First-principles data

HSE06 hybrid DFT run on O vacancy near the interface of orthorhombic Hf0.5Zr0.5O2(100) on amorphous SiO2, in orthorhombic Hf0.5Zr0.5O2, 1.8 Å from interface 2, at a mixed 1Hf/2Zr coordinated site (remark: one site in one model; a metastable level; this method missed its lab check) finished: vertical level above valence band of orthorhombic Hf0.5Zr0.5O2 (charge 0 to -1) = 5.66 eV, reorganization energy in the final charge state, q = 0 → -1 = 0.64 eV, vertical level above valence band of orthorhombic Hf0.5Zr0.5O2 (charge -1 to 0) = 4.00 eV, reorganization energy in the final charge state, q = -1 → 0 = 1.02 eV, configuration coordinate displacement ΔQ for the 0/-1 transition = 3.5 amu^½ Å